## free-standing HfO2 slab (parent phase: polar orthorhombic Pca21, orientation: (111), cation layers: 6), polar axis along c, 1×2 supercell (90 Å²) with 2 OH⁻ adsorbed on the positive surface and 2 H⁺ on the negative surface, 2 Y substituting for Hf and 1 oxygen vacancy, dopants in the outermost cation layer of the positive polar surface
r2SCAN+rVV10 results
remark: not checked against measurements
solution energy (taking up bixbyite Y2O3 and giving off monoclinic HfO2): -1.128 eV per Y

## freestanding (-111)-oriented monoclinic Hf0.5Zr0.5O2 (P21/c) thin film with a thickness of 6 cation layers, Hf and Zr in alternate planes, bare, doped with 1 Y for Hf and 1 interstitial H per 44 Å² cell, dopants in the outermost cation layer
PBEsol on r2SCAN+rVV10 geometries results
remark: not checked against measurements
solution energy (taking up bixbyite Y2O3 and H2O and giving off monoclinic HfO2): -1.518 eV per Y
change on doping in the vacuum-level step (face near the dopants minus far face): -0.90 eV